Calculated properties

PET-OMat-S (machine-learned potential) run on Zr3Sc3Rh4In6 (#38), at a pressure of 16 GPa finished: volume = 17.9 Å³/atom
r²SCAN run on NbW4 (I4/m) finished: density = 16.92 g/cm³, mean distance to the nearest neighbour = 2.752 Å, lattice constant a = 7.142 Å, lattice constant c = 3.186 Å, mean distance from the Nb site to its 8 nearest neighbours = 2.780 Å
r²SCAN run on ordered PbSnSe0.5S1.5 (#65), +0.5% axial strain in the [001] direction finished: calculated band gap = 0.00 eV
PBEsol run on FeCo4Cu3 (#47), (100) plane strained biaxially by +3% finished: longest distance from Fe to its first shell of neighbours = 2.560 Å, strain normal to the (100) plane = -4.331 %